According to r²SCAN+D3(BJ)-ATM, a substitutional Ta impurity at the Ca site in RuCaBa2O6 (space group Fm-3m, No. 225) (1 in 4) (remark: not the ground state) has a N(E) within ~0.4 eV of EF of 0.180 states/eV per atom, an electron spin polarization in an energy window around EF of 96.36 %, a net magnetic moment of the simulation cell (spin only) of 11 μB and a maximum local spin moment of 1.550 μB. According to r²SCAN, SnCoMn2 (space group F-43m, No. 216) (remark: doubtful: the run may have ended in a false, metastable or unconverged electronic or spin state) has a N(E) within ~0.4 eV of EF of 0.412 states/eV per atom, an electron spin polarization in an energy window around EF of -14.06 % and a maximum local spin moment of 3.921 μB. At the r²SCAN+SOC level, Hf2TaRu (space group P4/mmm) shows a N(E) within ~0.4 eV of EF of 0.817 states/eV per atom. At the PBEsol level, Ni12Y2P7 (space group P-6, No. 174) shows a N(E) within ~0.4 eV of EF of 0.527 states/eV per atom. According to rVV10, a neutral Ta-on-W antisite (site 1 of 3) in W3TaSSe7 (space group P3m1, No. 156) (36-atom cell) has a N(E) within ~0.4 eV of EF of 0.317 states/eV per atom. According to AM05, AuBa8N2 (space group P-1, No. 2) has a N(E) within ~0.4 eV of EF of 0.582 states/eV per atom. According to r²SCAN+SOC, a substitutional Si impurity at the B site (site 2 of 2) in InB4Sb5 (space group Cm, No. 8) (1 in 12) has a N(E) within ~0.4 eV of EF of 0.178 states/eV per atom. According to r²SCAN+rVV10, Cu4AgNi3 (space group Pmm2, No. 25) has a N(E) within ~0.4 eV of EF of 0.793 states/eV per atom, an electron spin polarization in an energy window around EF of -46.03 % and a maximum local spin moment of 0.534 μB.